Relaxed structures from a DFT study of Ga on Si's site next to S on O's site in SiO2 (P3221)

They can include metastable forms, forms that only their symmetry keeps from distorting, and reference structures, such as a clean host or a free molecule. Many lattices were held, and may come from another functional. Learned potentials proposed many of the starting structures, and made any amorphous part.

A supercell with the defect (1 Ga, 95 O, 1 S and 47 Si atoms, charge +2, net moment 1 μB), relaxed in HSE06:
144
Lattice="-12.2981 4.2602 0 -2.4596 -12.7805 0 7.3788 4.2602 10.8321" pbc="T T T"
Si -8.439 -6.317 0.006
Ga -12.359 -4.397 0.007
Si -1.186 -2.064 0.01
Si -10.962 -1.98 0.021
Si -8.551 2.268 0.022
O -4.629 -10.396 0.525
O -6.952 -6.079 0.551
O -2.178 -5.923 0.596
O -4.631 -1.76 0.609
S -13.969 -7.533 0.718
O -11.738 -5.882 0.681
O -9.572 -1.801 0.723
O -12.02 2.439 0.659
O -7.104 2.532 0.662
O -12.133 -2.664 1.006
O -7.081 -2.505 1.118
O -9.549 1.671 1.14
O -4.541 -6.761 1.183
O -2.191 -2.541 1.169
O -4.636 1.77 1.167
O -9.36 -6.745 1.259
Si -3.647 -10.924 1.648
Si -6.022 -6.539 1.787
Si -1.256 -6.44 1.791
Si -8.483 -2.277 1.849
Si -3.656 -2.264 1.79
Si -10.974 1.983 1.814
Si -6.089 2.029 1.819
Si -10.821 -6.47 1.878
O -6.54 -7.923 2.424
O -1.684 -7.848 2.405
O -1.617 0.528 2.428
O -11.434 -7.842 2.45
O -8.983 -3.66 2.488
O -4.177 -3.625 2.463
O 0.803 -3.615 2.524
O -6.603 0.654 2.473
O -3.266 -9.797 2.708
O -6.036 -5.402 2.929
O -1.004 -5.374 2.925
O -3.582 -1.118 2.925
O 1.442 -1.097 2.901
O -8.449 -1.134 2.968
O -6.005 3.16 2.961
O -10.821 -5.391 3.076
Si -2.575 -8.585 3.537
Si -7.509 -8.489 3.587
Si -5.091 -4.292 3.612
Si -7.527 0.013 3.627
Si -2.624 -0.028 3.603
Si -9.92 4.284 3.585
Si -9.896 -4.229 3.697
Si -0.137 -4.232 3.674
O -3.607 -7.547 4.212
O -8.414 -7.31 4.205
O 1.385 1.129 4.212
O -3.485 1.2 4.178
O -6.006 -3.179 4.329
O -1.147 -3.159 4.308
O -10.831 -3.051 4.262
O -8.484 1.128 4.277
O -1.628 -9.166 4.692
O -4.126 -4.998 4.697
O -9.017 3.658 4.748
O 0.774 -4.861 4.831
O -1.778 -0.675 4.811
O -6.598 -0.644 4.768
O -4.139 3.666 4.766
O -8.986 -4.826 4.877
Si -3.625 -6.378 5.353
Si -8.496 -6.261 5.426
Si -6.108 -2.017 5.443
Si 1.332 2.244 5.382
Si -8.551 2.271 5.413
Si -3.61 2.278 5.377
Si 1.339 -6.232 5.459
Si -1.253 -2.05 5.477
O -2.142 -6.153 5.94
O -7.089 2.518 6.04
O -2.162 2.524 6.039
O 2.784 2.464 6.027
O -7.044 -6.043 6.081
O 0.193 -1.766 6.113
O -9.533 -1.694 6.144
O -4.656 -1.743 6.092
O -4.616 1.736 6.518
O 0.297 1.803 6.544
O -7.054 5.955 6.544
O -4.592 -6.783 6.584
O 0.323 -6.788 6.576
O -2.266 -2.573 6.641
O -7.093 -2.482 6.631
O 2.709 -2.442 6.556
Si -6.047 -6.549 7.228
Si -1.154 -6.543 7.159
Si 1.264 -2.234 7.229
Si 3.787 1.945 7.182
Si -6.073 1.989 7.16
Si -1.14 2.087 7.2
Si -8.536 -2.222 7.296
Si -3.707 -2.236 7.281
O -6.607 0.615 7.806
O 3.242 0.579 7.835
O -1.645 -7.903 7.861
O 3.243 -7.867 7.928
O 0.787 -3.627 7.875
O -1.674 0.739 7.923
O -4.103 4.85 7.875
O -4.411 -3.432 8.105
O -1.144 -5.363 8.264
O 3.877 3.055 8.344
O -6.032 -5.444 8.421
O -3.535 -1.072 8.397
O 1.321 -1.107 8.383
O -5.964 3.064 8.365
O -1.104 3.196 8.367
O 3.865 -5.385 8.479
Si 2.298 -8.574 9.023
Si -0.178 -4.289 8.977
Si -2.487 -0.046 9.024
Si 2.266 0.039 9.002
Si -7.548 0.102 9.018
Si -5.071 4.233 8.993
Si -0.146 4.32 9.02
Si -5.227 -4.291 9.171
O 3.789 -2.985 9.577
O 1.343 1.225 9.586
O -1.074 5.497 9.621
O 1.285 -7.509 9.678
O -1.112 -3.179 9.686
O -6.004 5.331 9.691
O -3.593 0.929 9.86
O -6.437 -3.338 9.977
O 0.751 -4.97 10.106
O -1.58 -0.667 10.177
O 3.157 -0.54 10.223
O -6.6 -0.358 10.242
O -4.112 3.583 10.15
O 5.704 3.587 10.189
O 0.733 3.691 10.217
O -4.26 -4.85 10.317
Si 1.237 -6.34 10.774
Si 3.723 -1.927 10.794
Si 1.291 2.294 10.793
